DFT results

According to HSE06, L12 PdCu3 in Pm-3m (remark: not checked against measurements) has an A_FS (sum of spin-up and spin-down) of 34.9 Å⁻², a mean Fermi velocity v_F of 11.2 ×10⁵ m/s and a N(E_F) of 0.279 states/(eV atom).
According to LAK, D022 HfGa₃ in #139 (remark: not checked against measurements) has an A_FS (sum of spin-up and spin-down) of 20.3 Å⁻², a mean Fermi velocity v_F of 9.78 ×10⁵ m/s and a N(E_F) of 0.229 states/(eV atom).
At the PBEsol level, Ti₂Rh in #139 (remark: not checked against measurements) shows an A_FS (sum of spin-up and spin-down) of 21.4 Å⁻², a mean Fermi velocity v_F of 4.77 ×10⁵ m/s and a N(E_F) of 0.420 states/(eV atom).
According to RPBE, hcp Pb in P63/mmc (remark: not checked against measurements; the lattice has imaginary phonons at 295 K in one or more functionals) has an A_FS (sum of spin-up and spin-down) of 33.6 Å⁻², a mean Fermi velocity v_F of 12.2 ×10⁵ m/s and a N(E_F) of 0.610 states/(eV atom).
According to RPBE, Re₃B in #63 (remark: not checked against measurements; the lattice has imaginary phonons at 295 K in one or more functionals) has an A_FS (sum of spin-up and spin-down) of 32.3 Å⁻², a mean Fermi velocity v_F of 4.81 ×10⁵ m/s and a N(E_F) of 0.602 states/(eV atom).
According to LAK, WAlB in #63 (remark: not checked against measurements) has an A_FS (sum of spin-up and spin-down) of 13.1 Å⁻², a mean Fermi velocity v_F of 5.81 ×10⁵ m/s and a N(E_F) of 0.178 states/(eV atom).
At the HSE06 level, C15 MgCu₂ (remark: not checked against measurements) shows an A_FS (sum of spin-up and spin-down) of 39.6 Å⁻², a mean Fermi velocity v_F of 12.2 ×10⁵ m/s and a N(E_F) of 0.308 states/(eV atom).
At the LAK level, B2 RuSi (remark: not checked against measurements) shows an A_FS (sum of spin-up and spin-down) of 17.6 Å⁻², a mean Fermi velocity v_F of 12.1 ×10⁵ m/s and a N(E_F) of 0.115 states/(eV atom).
According to r2SCAN + SOC, NiSi2 in Fm-3m (remark: not checked against measurements) has an A_FS (sum of spin-up and spin-down) of 22.1 Å⁻², a mean Fermi velocity v_F of 8.08 ×10⁵ m/s and a N(E_F) of 0.272 states/(eV atom).
According to LAK, L12 TiRh₃ (remark: not checked against measurements) has an A_FS (sum of spin-up and spin-down) of 42.1 Å⁻², a mean Fermi velocity v_F of 5.72 ×10⁵ m/s and a N(E_F) of 0.756 states/(eV atom).
At the PBEsol level, LiRhIn₂ in #225 (remark: not checked against measurements) shows an A_FS (sum of spin-up and spin-down) of 32.6 Å⁻², a mean Fermi velocity v_F of 9.43 ×10⁵ m/s and a N(E_F) of 0.365 states/(eV atom).
According to r2SCAN + SOC, D022 NbPd3 in I4/mmm (remark: not checked against measurements) has an A_FS (sum of spin-up and spin-down) of 22.6 Å⁻², a mean Fermi velocity v_F of 5.58 ×10⁵ m/s and a N(E_F) of 0.452 states/(eV atom).